First-principles data

Interstitial iron in alpha-Al2O3 (R-3c) (lowest-energy configuration for each charge state) was studied in r2SCAN meta-GGA (remark: the supercell may bias an open shell's anisotropy; not checked against measurements), where its slope of the formation energy with tensile biaxial strain in the (001) plane (charge +3, Fermi level at the valence band top) equals 70 meV/% and its slope of the formation energy with tensile strain under uniaxial stress along [100] (charge +3, Fermi level at the valence band top) equals 25 meV/%.